Computed values

Crystal & Space group & Functional & Result \\
\hline
tetragonal MoHf$_{2}$Te$_{2}$ & No. 139 & r²SCAN+rVV10 & rigidity modulus 35 GPa; E 89 GPa \\
monoclinic WSi$_{2}$O$_{6}$ & No. 15 & derived from displacements and Berry phases for the dielectric response (r²SCAN+U) & lowest IR-active phonon frequency 102 cm^-1 \\
orthorhombic VNb$_{2}$O$_{4}$ & No. 60 & r²SCAN+U & ΔE$_{f}$ -2.5 eV/atom \\
MgCd3Se4 & P-43m & r²SCAN+rVV10 & theoretical density 5.06 g/cm3; formation energy ΔE$_{cp}$ relative to the most competing phases 8 meV atom⁻¹; cohesive energy per atom 2.98 eV/atom \\
tetragonal Ni$_{3}$Co$_{4}$Fe & No. 139 & r2SCAN & maximum on-site magnetic moment 2.97 μ_B; net magnetization 1.66 T; Fermi-level spin polarization magnitude 63 %; energy gain of the FM state over the most stable alternative spin configuration 118 meV per magnetic atom \\
triclinic W$_{4}$SnTi$_{4}$Pb$_{3}$O$_{24}$ & No. 1 & r2SCAN & rigidity modulus 57 GPa; E 147 GPa \\
cubic Sn$_{4}$Pt$_{4}$HfLu$_{3}$(221) surface & No. 215 & r2SCAN & surface energy σ 1.5 J m-2 \\
hexagonal IrThSb & No. 186 & r2SCAN & volume 24 Å³ per atom \\